Calculated properties

tetragonal Ba$_2$N$_2$Zn (I4/mmm) by DFT-r2SCAN => bulk modulus 58 GPa
trigonal BrGaHgS (P3m1) by r²SCAN+rVV10 => energy of formation -0.59 eV/atom
tetragonal LaOF (P4/nmm) by r²SCAN shifted to the HSE06 gap => refractive index at long wavelengths 1.80, electronic permittivity 3.24, refractive index at 589 nm 1.82, birefringence at long wavelengths 0.043, birefringence at 589 nm 0.046, Abbe number 52
rhombohedral B$_2$O$_6$PtSr (R-3) by r²SCAN + SOC => valence spin splitting 0.00 meV, valence spin splitting coefficient α 0.00 eV Å, conduction spin splitting 0.00 meV, conduction spin splitting coefficient α 0.00 eV Å